We ran rev-vdW-DF2 on the reaction Ru(cymene)(chd)* → Ru(cymene)* + chd* on Ru(0001) precovered with 7.5 O per nm² (1.59 nm² cell, chd: 1,3-cyclohexadiene, cymene: p-cymene) (remark: this method missed its lab check on clean surfaces' barriers; the path may rise further; only an estimate, as no saddle converged) and found that its saddle-point energy with respect to the gaseous reactant is -0.31 eV. We ran RPBE//rev-vdW-DF2 on the reaction N2H4* → NH2NH* + H* on Rh(211) precovered with 1.7 (EtCp) per nm² (1.78 nm² cell) (remark: any barrier to entering the layer is left out) and found that its saddle-point energy with respect to the gaseous reactant is 0.24 eV. When the reaction Ir(CH2CHCH2)(CO)3* → Ir(CH2CHCH)(CO)3* + H* on Ir(211) precovered with 2.2 CH2CHCH2 per nm² (1.82 nm² cell) is calculated with r²SCAN+rVV10//rev-vdW-DF2 (remark: the same calculation in rev-vdW-DF2 missed its lab check on clean surfaces' barriers), the saddle-point energy with respect to the gaseous reactant is -3.45 eV. We ran r²SCAN+rVV10//rev-vdW-DF2 on the elementary step HCHO* → HCO* + H* on I-covered Mo(110) with 6.2 preadsorbed I atoms per nm² (1.12 nm² surface supercell) (remark: the same calculation in rev-vdW-DF2 missed its lab check on clean surfaces' barriers; any barrier to entering the layer is left out) and found that its saddle-point energy with respect to the gaseous reactant is -1.24 eV.